{"formula": "amorphous SiO2 with 4.1 OH/nm²", "case": "reaction O-[C4H12NSi]* + Ru(dmpd)2 → O-Ru(dmpd)* + [C4H12NSi]dmpd (Ru(dmpd)2 = bis(2,4-dimethylpentadienyl)ruthenium) at a full inhibitor layer of bis(dimethylamino)dimethylsilane (bound by SiMe2(NMe2)2 + H* → SiC4H12N* + C2H7N; 2.1 per nm²), surface cell area 1.45 nm²", "xc": "optB88-vdW//r²SCAN+rVV10", "remark": "not checked against measurements; a higher saddle may lie on the way; a spectator ligand has slipped on or left its metal; one patch of a glass that a learned potential made; the slab has a lower form", "apparent barrier (transition state vs. separated reactants) [eV]": 3.26, "activation barrier from the adsorbed state [eV]": 4.46}
{"formula": "amorphous Si3N4 with 4.3 NH2 and 4.3 NH per nm²", "case": "reaction N-H* + Ru(tmm)(CO)3 → N-Ru(CO)3(tmm·H)* (Ru(tmm)(CO)3 = tricarbonyl(trimethylenemethane)ruthenium) at a full inhibitor layer of dichlorodimethylsilane (bound by SiMe2Cl2 + H* → SiC2H6Cl* + HCl; 2.6 per nm²), less one molecule per cell,, 1.16 nm² cell", "xc": "HSE06-D3(BJ)//r²SCAN+rVV10", "remark": "not checked against measurements; from a constrained structure, not a true saddle; its edge-sharing tetrahedra may be unusually reactive; one patch of a glass that a learned potential made; the slab has a lower form; the true top may be higher", "apparent barrier (transition state vs. separated reactants) [eV]": 0.65, "activation barrier from the adsorbed state [eV]": 1.27, "ΔETS, inhibited minus uninhibited surface, each at its best site [eV]": 0.30}
{"formula": "Ru (0001), bare", "case": "reaction [C2F3O2]* + Hf(NMe2)4 → NMe2* + [C2F3O2]Hf(NMe2)3* (Hf(NMe2)4 = tetrakis(dimethylamido)hafnium) at a full inhibitor layer of CF3COOH (bound by CF3COOH → C2O2F3* + ½ H2; 6.3 per nm²), surface cell area 1.57 nm²", "xc": "r²SCAN+rVV10", "remark": "not checked against measurements; from a constrained structure, not a true saddle; its electronic state is in doubt", "apparent barrier (transition state vs. separated reactants) [eV]": 4.78}
{"formula": "bare W(110)", "case": "reaction [C7H5O]* + MoCl5 → Cl* + [C7H5O]MoCl4* at a full inhibitor layer of benzaldehyde (bound by benzaldehyde → C7H5O* + ½ H2; 2.0 per nm²), 1.48 nm² cell", "xc": "r²SCAN+rVV10", "remark": "not checked against measurements", "apparent barrier (transition state vs. separated reactants) [eV]": -1.03, "activation barrier from the adsorbed state [eV]": 1.36, "reaction energy from the separated reactants to the adsorbed products [eV]": -2.45}
{"formula": "amorphous HfO2 with 6.7 OH/nm²", "case": "reaction O-H* + Hf(NMe2)4 → O-Hf(NMe2)3* + HNMe2 (Hf(NMe2)4 = tetrakis(dimethylamido)hafnium) at a full inhibitor layer of butylphosphonic acid (bound by BuPO3H2 + OH* → PC4H10O3* + H2O; 3.3 per nm²), less one molecule per cell,, surface cell area 1.19 nm²", "xc": "HSE06-D3(BJ)//r²SCAN+rVV10", "remark": "not checked against measurements; one patch of a glass that a learned potential made", "apparent barrier (transition state vs. separated reactants) [eV]": -0.93, "activation barrier from the adsorbed state [eV]": 0.17, "ΔETS, inhibited minus uninhibited surface, each at its best site [eV]": 1.13}
{"formula": "amorphous Al2O3 with 7.2 OH/nm²", "case": "reaction O-H* + MoO2Cl2 → O-MoO2Cl* + HCl at a full inhibitor layer of trichloro(propyl)silane (bound by Si(nPr)Cl3 + H* → SiC3H7Cl2* + HCl; 2.7 per nm²), surface cell area 1.11 nm²", "xc": "optB88-vdW//r²SCAN+rVV10", "remark": "not checked against measurements; from a constrained structure, not a true saddle; one patch of a glass that a learned potential made; the slab has a lower form", "apparent barrier (transition state vs. separated reactants) [eV]": 0.26, "activation barrier from the adsorbed state [eV]": 1.13}